Calculated properties

## InSbCl6 (space group P312, No. 149)
r²SCAN+D3(BJ) results
CBM effective mass: 0.81 m_e

## ScInAu2O6 (space group P2/m, No. 10)
PBEsol results
CBM effective mass: 2.59 m_e

## Li2YSbTe4 (space group P2/m, No. 10)
r2SCAN results
remark: doubtful
CBM effective mass: 0.27 m_e

## InGa4AlN6 (space group P3m1, No. 156)
mBEEF results
CBM effective mass: 0.18 m_e

## TeAsCl (space group P3m1, No. 156)
LDA results
CBM effective mass: 0.17 m_e

## BaMgTe2 (space group R3m, No. 160)
rev-vdW-DF2 results
CBM effective mass: 0.70 m_e

## MgAl2Se2S2 (space group P2)
TASK results
CBM effective mass: 0.43 m_e

## CaMgHfZrN4 (space group P2/m, No. 10)
PBEsol results
remark: doubtful
CBM effective mass: 0.28 m_e

## Zr3Pt3GeSi2 (space group Imm2, No. 44)
GLLB-SC results
remark: doubtful
CBM effective mass: 0.93 m_e

## Li3GaP2O8 (space group C2/m)
r2SCAN results
CBM effective mass: 0.60 m_e

## SrCu2GeS2Se2 (space group C2, No. 5)
r2SCAN results
CBM effective mass: 0.44 m_e

## B2PN (space group I-42d, No. 122)
GFN1-xTB (tight binding) results
CBM effective mass: 0.69 m_e

## HfTi2C3 (space group P3m1, No. 156)
PBEsol results
remark: doubtful: the gap is so narrow that the bands may be inverted
CBM effective mass: 0.52 m_e

## Sr3AsBr3 (space group Pm-3m, No. 221)
r2SCAN results
CBM effective mass: 0.41 m_e

## Mg2HgZn3Se6 (space group P3m1)
PBEsol results
CBM effective mass: 0.08 m_e

## TiMnRhGe (space group F-43m)
r2SCAN results
CBM effective mass: 3.03 m_e

## MgCdZn3O5 (space group Imm2, No. 44)
PBEsol results
CBM effective mass: 0.15 m_e

## ordered ZrS1.5Se0.5 (space group C2/m, No. 12)
r²SCAN+D3(BJ)-ATM results
remark: doubtful
CBM effective mass: 0.51 m_e

## CsCa2TaO5 (space group Immm, No. 71)
r2SCAN results
CBM effective mass: 0.91 m_e

## RbIrSe2 (space group R3m, No. 160)
r2SCAN results
CBM effective mass: 0.36 m_e

## CaSiF6 (space group R-3, No. 148)
HSE06 results
CBM effective mass: 0.58 m_e

## BaMgPH (space group P3m1, No. 156)
r2SCAN results
CBM effective mass: 0.43 m_e

## CsAlTe2 (space group C2/c, No. 15)
HSE12s results
CBM effective mass: 0.66 m_e

## Ga4Si3GeTe4 (space group Cm)
r²SCAN+rVV10 results
remark: doubtful
CBM effective mass: 0.24 m_e

## MgHg2Zn2Se5 (space group I-4m2, No. 119)
LDA results
CBM effective mass: 0.04 m_e

## Cd2Zn4Se4STe (space group P1)
AM05 results
CBM effective mass: 0.09 m_e

## LiSrP (space group P4/nmm, No. 129)
PBEsol results
CBM effective mass: 0.18 m_e

## BeCN2 (space group I-4m2, No. 119)
r2SCAN results
CBM effective mass: 0.74 m_e

## Li2ScBiTe4 (space group P2/m, No. 10)
optB88-vdW results
remark: doubtful
CBM effective mass: 0.66 m_e

## In2Ga2Te5Se (space group Cm, No. 8)
PBEsol+D3(BJ) results
CBM effective mass: 0.09 m_e

## Bi4Sb2S3 (space group P-3m1)
LDA results
CBM effective mass: 0.08 m_e

## BaHBrCl (space group Pm, No. 6)
r²SCAN+D4 results
remark: doubtful
CBM effective mass: 0.61 m_e